Computed values

crystal & system & theory & remark & difference of the Hf 4f binding energy from that of gaseous HfF4 (the solid's counted from the Fermi level, and the gas's from the vacuum level) [eV] \\
\hline
HfO2 (monoclinic, (001) orientation) between TiN(111) electrode layers & Hf atom (bonded to 6 O at 1.99 to 2.36 Å; 2.7 Å into the monoclinic HfO2(001) from the electrode's outer plane) in a stack & r2SCAN ΔSCF & atoms' shifts narrowly missed their lab check; one small model of the interface; a final state screened by an electron from the metal, up to 1 eV under the poorly screened one; the oxide's binding energies are probably too high & -8.77 \\
monoclinic HfO2(010) between W(110) electrodes & Hf atom (bonded to 6 O at 1.99 to 2.31 Å; 3.1 Å into the monoclinic HfO2(010) from the electrode's outer plane) in a stack & r2SCAN ΔSCF & atoms' shifts narrowly missed their lab check; one small model of the interface; a final state screened by an electron from the metal, up to 1 eV under the poorly screened one; the oxide's binding energies are probably too high & -8.85 \\